DFT results

Task: estimate the r2SCAN+rVV10 result for the F-on-S substitutional defect in unsupported monolayer 2H-WS2 subjected to 2% equibiaxial compression (remark: not checked against measurements).
Answer: neutral formation energy with elemental references F2 gas and α-sulfur -0.38 eV